Ti₂W (P3̄m1) was studied in r2SCAN+rVV10, where its ΔEf equals 0.02 eV atom⁻¹.